| Crystal | Symmetry | System | Functional | Remark | Result | lab value |
|---|---|---|---|---|---|---|
| CsScCdBr6 | P312 | - | r2SCAN | - | static dielectric constant 7.1 | - |
| RaSnF6 | R-3 | at 12 GPa | r2SCAN | - | lattice constant a 7.103 Å; lattice constant c 7.135 Å; density 7.330 g/cm³; mean distance to the nearest neighbour 2.050 Å; shortest distance from Ra to its first shell of neighbours 2.708 Å; longest distance from Ra to its first shell of neighbours 2.820 Å | - |
| Ge9C | R3m | +1.6% uniaxial strain along [0001] | PET-OMAD-S (machine-learned potential) | without LO-TO splitting | highest zone-center phonon frequency 596 cm⁻¹ | - |
| Ag8SF6 | R-3 | +1.5% biaxial strain in the (10-10) plane | PBEsol | - | volume 15.6 Å³ per atom | - |
| KBa2PO | P4/mmm | - | PBEsol | - | hole mass (harmonic mean over directions) 0.232 m_e; shear modulus (Hill average) 27.48 GPa; Young's modulus (Hill average) 68.43 GPa; elastic constant C11 92.89 GPa; elastic constant C12 32.52 GPa | - |
| CuHg2AlS4 | I-4 | - | r2SCAN+D3(BJ)-ATM | - | hole mass (harmonic mean over directions) 0.311 m_e | - |
| K2AuCuS2 | C2/m | - | DSH | - | calculated smallest direct gap 3.555 eV | - |
| BeZnTe2 | Pmn2_1 | +2.4% uniaxial strain along [001] | PET-MAD-S 1.6+D3(BJ) (machine-learned potential) | - | volume 25.2 Å³ per atom | - |
| Ba3La | Cmmm | - | HISS | - | calculated band gap 0.00 eV | - |
| BaMgC4 | Cmmm | - | SCAN | - | volume 19.5 Å³ per atom | - |
| ordered Sc0.5Al0.5N | P3m1 | +1% biaxial strain in the (11-20) plane | PET-MAD-S 1.6 (machine-learned potential) | - | volume 12.5 Å³ per atom | - |
| MgCdSSe | P4/mmm | - | HSE06 | - | calculated band gap 0.54 eV | - |
| PtAu2 | P-3m1 | - | r2SCAN | - | density of states within about 0.2 eV of the Fermi level 0.391 states/eV per atom; mean Fermi velocity 8.533 10⁵ m/s; Drude plasma energy (mean over directions) 7.037 eV; Drude plasma energy (in the basal plane) 7.173 eV; Drude plasma energy (along c) 6.756 eV; resistivity times mean free path, ρλ (mean over directions) 9.098 10⁻¹⁶ Ω m² | - |
| HfTeSe2S2 | P-1 | - | r2SCAN+D3(BJ) | - | density 5.800 g/cm³; mean distance to the nearest neighbour 2.615 Å; lattice constant a 7.121 Å; lattice constant b 7.179 Å; lattice constant c 7.520 Å; mean distance from Se to its 3 nearest neighbours 2.726 Å | - |
| ordered ScPt2Zn0.5Cd0.5 | Cmmm | - | rMS-RPBEl | - | formation energy -0.91 eV per atom | - |
| BaCrNiAs2 | I-4m2 | at 16 GPa | HSE06 | doubtful | density of states within about 0.2 eV of the Fermi level 0.162 states/eV per atom; spin polarisation near the Fermi level 99.27 %; largest spin moment on one atom 3.047 μB | - |
| ordered Mg0.25Cd0.75S | R3m | -4.5% biaxial strain in the (10-10) plane, other dimensions held | HISS | - | calculated smallest direct gap 3.100 eV; energy relative to the unstrained cell 48.05 meV/atom; mean in-plane stress, positive in tension -7.616 GPa | - |
| Ga2Se2S | Cm | - | MACE-MPA-0+D3(BJ) (machine-learned potential) | - | shear modulus (Hill average) 15.82 GPa; Young's modulus (Hill average) 41.78 GPa; highest zone-centre vibration of the computed cell 335.0 cm⁻¹; energy of mixing from Ga2S3 and Ga2Se3 in the Cmc21 structure 9.157 meV/atom; Poisson's ratio (Hill average) 0.321 | - |
| Sn3Si6C | Imm2 | at 2 GPa | HSE06 | - | calculated band gap 0.00 eV | - |
| MgPt2Ni | Cmmm | +6.75% shear strain between [010] and [100] | AM05 | - | net magnetic moment 0.00 μB per atom | - |
| Cs2ScAlTe4 | C2 | - | PBEsol | - | volume 40.9 Å³ per atom | - |
| CsKAuCl | R3m | - | r2SCAN+D4 | - | volume 38.7 Å³ per atom | - |
| NbRuGe | P-6m2 | - | PBEsol | - | resistivity at 300 K 24.8 μΩ cm | - |
| rock-salt magnesium selenide | Fm-3m | +1.2% uniaxial strain along [001] | PBEsol | - | calculated smallest direct gap 2.428 eV | unstrained MgSe (zinc blende, F-43m): band gap 4.05 eV (300 K) |
| ScTiCu | P4/nmm | - | PET-OMAD-S (machine-learned potential) | - | formation energy -0.13 eV per atom | - |
| beta-LiAl | Fd-3m | +1.5% biaxial strain in the (110) plane | HSE12 | - | calculated band gap 0.00 eV | unstrained LiAl (NaTl type, Fd-3m): band gap 0 eV (metallic, no gap) |
| Rb2Mg3SiAs4 | C222 | - | PBEsol | - | elastic Debye temperature 231.9 K | - |
| HfNbP2 | R3m | - | optB88-vdW | - | resistivity times mean free path, ρλ (in the basal plane) 14.36 10⁻¹⁶ Ω m²; resistivity times mean free path, ρλ (along c) 11.11 10⁻¹⁶ Ω m² | - |
| CdY2Ag | P4/mmm | -2.4% biaxial strain in the (001) plane | MACE-MPA-0 (machine-learned potential) | without LO-TO splitting | highest zone-center phonon frequency 122 cm⁻¹ | - |
| ScHfZn4 | P4/mmm | - | PBEsol | - | density of states within about 0.2 eV of the Fermi level 0.664 states/eV per atom; Drude plasma energy (mean over directions) 5.433 eV; Drude plasma energy (in the basal plane) 5.778 eV; resistivity times mean free path, ρλ (mean over directions) 9.850 10⁻¹⁶ Ω m²; resistivity times mean free path, ρλ (in the basal plane) 8.775 10⁻¹⁶ Ω m² | - |
| MgLaPt2Al2 | P-3m1 | - | LDA | - | volume 18.9 Å³ per atom | - |
| TaMoSe3Te | P3m1 | - | r2SCAN+D3(BJ) | - | volume 22.4 Å³ per atom | - |